Calculated properties

HSE06 (partly with r²SCAN force constants) + T-matrix and Boltzmann transport predicts that H on C's site in 3C-SiC (space group F-43m) (charge +1, H relaxed off the site, like an interstitial beside a vacancy, no free-carrier scattering, 1e20 defects/cm³) (remark: the same calculation in r2SCAN missed its lab check on dopants that give free carriers; the defect's scattering is probably a little low; may not be converged in the phonon mesh; from a small supercell, whose images affect the defect strongly) has a relative decrease in lattice thermal conductivity κ_L at 300 K of 66 % and an increase in thermal resistivity at 300 K of 3.6 m K/kW.